First-principles data

We ran DFT (PBEsol) on Mn2InAl (space group P4/mmm) (remark: without LO-TO splitting) and found that its highest-frequency Γ mode without LO–TO splitting is 334 1/cm.

When cubic AgGa5S8 (space group F-43m) (at the lattice parameters of Sc5AgS8) is calculated with optB86b-vdW, the electronic DOS in a window of about ±0.4 eV centered on the Fermi energy is 0.304 states/eV per atom.